La₂Cu [Pnnm, #58]
functional: r2SCAN+SOC
average DOS within approximately ±0.4 eV of the Fermi level: 1.444 states/eV per atom

SrPt₂Al₉ [P6/mmm, #191]
functional: WC
average DOS within approximately ±0.4 eV of the Fermi level: 0.366 states/eV per atom

Ti₆Hf₂NbIn₃ [Cmmm, #65]
functional: r2SCAN+D3(BJ)
average DOS within approximately ±0.4 eV of the Fermi level: 1.126 states/eV per atom
E_mix (ref. Ti₂NbIn and Ti₂HfIn, both P4/mmm): 9.004 meV atom⁻¹

LiGeAs [R3m]
functional: LDA
average DOS within approximately ±0.4 eV of the Fermi level: 0.121 states/eV per atom

MgMnPt₂ [Pmmm, #47]
functional: PBEsol
average DOS within approximately ±0.4 eV of the Fermi level: 0.395 states/eV per atom
G_Hill: 74.07 GPa
VRH Young's modulus: 193.2 GPa
largest on-site spin moment: 3.860 μB
Poisson's ratio (Hill): 0.304
vL (polycrystal): 4.461 km s⁻¹

PbO₂ [Pnma, #62]
functional: optB88-vdW
average DOS within approximately ±0.4 eV of the Fermi level: 0.560 states/eV per atom

Ge2MoSiO6 [R3]
functional: rVV10
average DOS within approximately ±0.4 eV of the Fermi level: 0.321 states/eV per atom
spin polarisation in the vicinity of the Fermi level: 99.38 %
highest phonon frequency at q = 0 for the cell used in the calculation: 644.5 1/cm
largest on-site spin moment: 1.245 μB

YTaAs [I4/mmm, #139]
functional: WC
remark: doubtful
average DOS within approximately ±0.4 eV of the Fermi level: 0.620 states/eV per atom

ZrTi2N3 [P4/mmm]
functional: r2SCAN+rVV10
average DOS within approximately ±0.4 eV of the Fermi level: 0.395 states/eV per atom

WSb₂ [I4/mcm, #140]
functional: r²SCAN
average DOS within approximately ±0.4 eV of the Fermi level: 0.601 states/eV per atom
highest phonon frequency at q = 0 for the cell used in the calculation: 189.7 1/cm

Ta₂NbRh₉ [P3̄m1, #164]
functional: PBEsol
average DOS within approximately ±0.4 eV of the Fermi level: 0.589 states/eV per atom
G_Hill: 171.1 GPa
VRH Young's modulus: 429.1 GPa
single-crystal elastic constant C11: 542.7 GPa
single-crystal elastic constant C12: 178.2 GPa
single-crystal elastic constant C13: 152.1 GPa

LaPd2PtAuAg [Cm]
functional: r²SCAN
average DOS within approximately ±0.4 eV of the Fermi level: 0.485 states/eV per atom
highest phonon frequency at q = 0 for the cell used in the calculation: 247.3 1/cm
E_mix (ref. LaPd₂Pt₂Ag and LaPd₂Au₂Ag, both Imm2): 0.735 meV atom⁻¹